| Formula | Space group | System | Theory | Remark | Result |
|---|---|---|---|---|---|
| a-Si3N4 with 4.3 NH2/nm² and 4.3 NH/nm² | - | reaction N-H* + Zr(NMe2)4 → N-Zr(NMe2)3* + HNMe2 (Zr(NMe2)4 = tetrakis(dimethylamido)zirconium), in-plane cell area 1.16 nm² | r2SCAN+rVV10 | this method missed its lab check on barriers; crowded by its periodic images; its edge-sharing tetrahedra may be unusually reactive; one patch of a glass that a learned potential made; the slab has a lower form | activation barrier from the adsorbed state 0.25 eV; TS energy relative to separated reactants -0.96 eV |
| the 180° domain wall on (11-20) in wurtzite Al0.500Sc0.250Ga0.250N | - | the armchair inversion boundary, one random arrangement of 240 sites | r2SCAN+rVV10 | not checked against measurements | DW energy 234 mJ/m²; mean energy barrier for one-step propagation of a planar domain wall 212 mJ/m² |
| adsorbate-free (111) surface of CoSi2 with Si/Co/Si as its top three atomic layers | - | Cl atom (bonded to Si of the surface) of reacted ClF3 (split into Cl (on Si) and 3 × F (on Si)), at a coverage of 0.91/nm² | r2SCAN on r2SCAN+rVV10 geometries | other products may be lower | initial-state Bader charge of Cl (no core hole) -0.74 e; Cl Bader charge (core-hole state, incl. hole charge) -0.06 e; core-hole-induced increase in the adsorbate's Bader electron count (overestimates CT) 0.36 |
| Al2 Cu1 | I4/mcm, no. 140 | H atoms dispersed at random in the lattice interstices, concentration of 2.9 per 100 host sites, no thermal vibrations, isotropic average | r2SCAN + Kubo-Greenwood on PBEsol geometries | not checked against measurements; over 15% unsure, as the sampled cells differ | residual electrical resistivity 7.6 uOhm cm; specific residual resistivity of the defects ρ0/c 2.7 μΩ cm per % of sites |
| Si2 Ta1(10-10) surface | P6_422, no. 181 | outer planes as cut: Si2/Si/Ta2/Si at depths of 0.0/0.7/1.4/2.2 Å | r2SCAN+rVV10//rev-vdW-DF2 | not checked against measurements | E_surf (at mid-range chemical potentials) 2.4 J m⁻² |
| the aqueous cleavage of the Si-O bond of SiF3-OSiH3 (a cluster model of SiO2) by OH⁻ with N(CH3)4⁺ | - | 3 further explicit waters, etchant at 1 mol/L, its parts already together, associative path | PBE0-D3(BJ)/SMD//B3LYP-D4 | this method missed its lab check | free energy of the pre-reaction complex with respect to the isolated reactants at 25 °C 30.6 kJ/mol; ΔG of the first intermediate (adduct) vs. separated reactants at 25 °C -74.2 kJ/mol; ΔG_TS2 relative to the free reactants (Si-O bond forming, T = 25 °C) -38.5 kJ/mol; ΔG(separated reactants → adduct Int2) at 25 °C -44.6 kJ/mol; G(TS3, 2 H transfers) − ΣG(isolated reactants) at 25 °C -5.3 kJ/mol; Gibbs energy ΔG at 25 °C of the third intermediate (an adduct) referenced to infinitely separated reactants -22.1 kJ/mol |
| a-In–Ga–Zn–O with cation ratio In:Ga:Zn = 1:1:4 | - | O atom (bonded to 1 In and 3 Zn; 3.00 Å from the defect) at interstitial H (charge -1; as a hydroxyl; nearest metals Zn at 2.4 Å, Zn at 2.5 Å, Ga at 2.5 Å, Ga at 2.8 Å and In at 3.2 Å) | DFT (r2SCAN) | such values missed their lab check; a learned potential made the glass; it may ionize in a larger cell; metals trap two of the electrons, and in HSE06 such forms are almost never as stable as charge +1; includes a lasting rearrangement of the glass | ¹⁷O C_Q -2.71 MHz; quadrupole asymmetry parameter η 0.24 |
| low-density a-InGaZnO4 (ρ = 4.75 g/cm³) | - | H atom (neighbours Ga at 1.64 Å (which has 3 O), In at 2.11 Å (4 O); nearest O at 2.66 and 2.85 Å) at an O vacancy holding two H (charge +2; as one H on metal and a hydroxyl; the missing O was bonded to 1 In, 1 Ga and 1 Zn; nearest metals Ga at 1.8 Å, In at 2.1 Å, Zn at 2.6 Å, Ga at 3.1 Å and Zn at 3.8 Å) | HSE06 on r2SCAN geometries | such values missed their lab check, which had only other elements; a learned potential made the glass | ²H quadrupole coupling C_Q (eQV_zz/h) 0.069 MHz; quadrupole asymmetry parameter η 0.13 |
| hydroxylated monoclinic ZrO2(-111), with 4.5 bridging OH per nm², after replacing 4.5 OH per nm² by Br | - | 1.33 nm² slab cell | r2SCAN+rVV10 | from a provisional projection | initial mean ICOHP of intact Zr–O backbonds, surface Zr later bonded to 1 added Br -3.95 eV; avg. ICOHP (Zr–O back bonds, intact), after modification, surface Zr bound to 1 added Br -4.03 eV |
| a-InZnO (In:Zn = 5:1) | - | In atom (bonded to 5 O; 2.65 Å from the defect) at an O vacancy holding two H (charge +2; as one H on metal and a hydroxyl; the missing O was bonded to 3 In; nearest metals In at 2.1 Å, In at 2.1 Å, In at 2.3 Å, In at 3.4 Å and In at 3.6 Å) | LAK on r2SCAN geometries | such values missed their lab check, which had only other elements; a learned potential made the glass; includes a lasting rearrangement of the glass | C_Q (e²qQ/h) of ¹¹⁵In 251 MHz |
| the aqueous cleavage of the Si-N bond of Si(NH2)F2-NHSiH3 (a cluster model of silicon nitride) by H3PO4 | - | 3 further explicit waters, etchant at 1 mol/L, associative path | LC-ωPBE-D3(BJ)/SMD//B3LYP-D4 | this method missed its lab check; in ωB97M-V/SMD it lies below a neighboring minimum, so is no barrier from that side | ΔG(separated reactants → H-transfer TS3) at 25 °C -26.7 kJ/mol; fourth transition-state free energy with respect to infinitely separated reactants (2 hydrogen transfers, 25 °C) -64.0 kJ/mol |
| native copper oxide modeled as Cu2O(100) with 5.6 bridging OH nm⁻² | - | reaction O-H* + Hf(NO3)4 → O-Hf(NO3)3* + HNO3, 1.43 nm² surface unit cell, gas-phase pressure of 10 Pa | transition-state theory on r2SCAN+rVV10 | this method missed its lab check on sticking probabilities | activation energy of the reaction from the adsorbed state, from the local Arrhenius slope at 250 °C 0.46 eV; log10 of the pre-exponential factor for the reaction from the adsorbed state in s⁻¹ at 250 °C 13.2; log k (base 10, k in s⁻¹) for the surface reaction from the adsorbed state at 250 °C 8.7; common logarithm of the rate coefficient for the reverse process (per second) at 250 °C 12.5; log10 of the reaction probability per impingement at T = 250 °C 0.0 |